DFT results

Crystal  Symmetry  System  Method  Volume [Å³/atom]
ordered Al$_{0.75}$In$_{0.25}$N  P-43m  ordered, space group P-43m  GGA-PBE  11.8